Calculated properties

LAK gives Cd5Se3Te2 (space group C2/m) (at 1.5 GPa) a density of states within about 0.2 eV of the Fermi level of 0.101 states/eV per atom.
r2SCAN gives ordered Hf1.5Zr0.5OTe (space group P3m1) (in the Hf3ZrC2Te2 lattice) a density of states within about 0.2 eV of the Fermi level of 0.543 states/eV per atom, a shear modulus (Hill average) of 37.82 GPa, a Young's modulus (Hill average) of 102.9 GPa, an elastic constant C11 of 162.3 GPa, an elastic constant C12 of 105.3 GPa and an elastic constant C13 of 84.38 GPa.